DFT results

Calculations on the (010) surface of Na₃HoCl₆ [P2₁/c, No. 14] (slab thickness = 3.6 Å) with DFT (PBEsol) yield an ionization potential of 6.68 eV.
Calculations on RbNaPb2As2 [P3m1] with r2SCAN+rVV10 yield a hole mass (harmonic mean over directions) of 0.377 m_e.
With HSE06 hybrid DFT, we obtain for Co$_4$Ni$_3$Pt$_3$ [Cmmm, no. 65] (remark: doubtful: it includes the strain energy of another functional's geometry) an energy of mixing from Co2Pt3 and Co2Ni3 in the I4/mmm structure of -45.98 meV/atom.
With DFT-LDA, we obtain for a substitutional boron impurity at the carbon site (site 1 of 3) in Si$_4$C$_3$Ge [Pmn2$_1$, no. 31] (1/12 substitution) a density of states within about 0.4 eV of the Fermi level of 0.093 states/eV per atom.
Calculations on the (100) surface of Rb2VCl4Br2 [I4/mmm] (10.6 Å film) with HSE06 hybrid DFT yield an ionization potential of 7.46 eV.
With DFT-LDA, we obtain for Zr$_4$Zn$_2$ON [Amm2, no. 38] (remark: doubtful: it includes the strain energy of another functional's geometry) an energy of mixing from Zr2ZnO and Zr2ZnN in the Cmcm structure of -1.771 meV/atom.
Calculations on a NbRh(1 1 0) slab [P2$_1$/m, no. 11] (9.5 Å thick film) with r2SCAN meta-GGA yield a mean distance to the nearest neighbour of 2.575 Å, a distance between the film's outermost nuclei of 7.874 Å and a shortest distance between two atoms of 2.512 Å.
Calculations on a Hf$_2$VC$_3$(1 1 0) slab [I4/mmm, no. 139] (4.5 Å thick film) with r2SCAN meta-GGA yield a work function of 3.17 eV.
Calculations on a substitutional gallium impurity at the zinc site in Nb$_6$WZn [I4/mmm, no. 139] (1/4 substitution) with r2SCAN+SOC yield a density of states within about 0.4 eV of the Fermi level of 0.948 states/eV per atom.
With HSE06 hybrid DFT, we obtain for a CsAuF$_6$(11-20) slab [R-3m, no. 166] (4.0 Å thick film) a calculated smallest direct gap of 4.752 eV.
With DFT (PBEsol), we obtain for a Ga$_2$Al$_3$AsSb$_4$(0 1 0) slab [Cm, no. 8] (4.3 Å thick film) a surface energy of 0.52 J/m².
Calculations on the (100) surface of CuZn8 [I4/mmm] (8.0 Å film) with r2SCAN meta-GGA (remark: doubtful) yield a density of states within about 0.2 eV of the Fermi level of 0.363 states/eV per atom.
With DFT (PBEsol), we obtain for MgZr3 [Fmmm] a density of states within about 0.4 eV of the Fermi level of 0.960 states/eV per atom, a shear modulus (Hill average) of 44.99 GPa, a Young's modulus (Hill average) of 114.9 GPa, a Poisson's ratio (Hill average) of 0.277, a longitudinal speed of sound in a polycrystal of 5.045 km/s and a transverse speed of sound in a polycrystal of 2.800 km/s.
With PET-OMAD-S (machine-learned potential), we obtain for a neutral vacancy on the niobium sublattice (site 5 of 5) in Nb$_{14}$ZnSn [P4/mmm, no. 123] (32-atom supercell, referenced to the pure elements) a defect formation energy of 2.27 eV.
Calculations on a neutral vacancy on the copper sublattice (site 2 of 2) in PtCu$_6$Zn [P4/mmm, no. 123] (32-atom supercell, referenced to the pure elements) with PET-OMat-S (machine-learned potential) yield a defect formation energy of 1.01 eV.
Calculations on a substitutional tantalum impurity at the titanium site in Ti$_2$ZnN MAX phase (1/16 substitution) with r2SCAN meta-GGA yield a lattice constant a of 3.007 Å, a lattice constant c of 13.33 Å, a mean distance from the doped site to its 3 nearest neighbours of 2.124 Å and a change in volume per atom of 0.325 %.
With r2SCAN+D3(BJ), we obtain for an ordered Mg$_{0.75}$Zn$_{0.25}$O(0 1 0) slab [Cm, no. 8] (6.6 Å thick film) an electron affinity of 2.64 eV.
Calculations on a Ba$_3$LaO$_4$(1 0 0) slab [I4/mmm, no. 139] (8.0 Å thick film) with r2SCAN meta-GGA yield a work function of 2.55 eV.
With DFT (PBEsol), we obtain for a substitutional germanium impurity at the antimony site in Sb$_2$VO$_5$ [P-1, no. 2] (1/8 substitution) (remark: doubtful) a net spin moment of the cell of 0.139 μB and a largest spin moment on one atom of 0.698 μB.
With HSE06 hybrid DFT, we obtain for ordered CdS$_{0.75}$Se$_{0.25}$ [Pm, no. 6] a calculated widest gap near the Fermi level of 1.904 eV and a calculated gap between filled and empty levels of 1.904 eV.
Calculations on Cs$_3$ReO$_4$ [I-42m, no. 121] with DFT (PBEsol) yield a hole mass (harmonic mean over directions) of 2.628 m_e, a shear modulus (Hill average) of 10.99 GPa, a Young's modulus (Hill average) of 29.22 GPa, an elastic constant C11 of 63.42 GPa and an elastic constant C12 of 25.77 GPa.
Calculations on a neutral vacancy on the nitrogen sublattice (next to 2 Al) in ordered In$_{0.4}$Al$_{0.6}$N [C2, no. 5] (periodic cell with 30 atoms) with r2SCAN meta-GGA yield a largest shift of a host atom of 0.192 Å.
With optB88-vdW, we obtain for a (110) surface slab of Sr$_4$ZnIn (~8 Å thick, outermost In replaced by Cd) a density of states within about 0.2 eV of the Fermi level of 0.844 states/eV per atom.
Calculations on Ga7AsSb6 [Imm2] with r2SCAN meta-GGA yield a lattice constant a of 4.297 Å, a lattice constant b of 30.04 Å and a lattice constant c of 6.054 Å.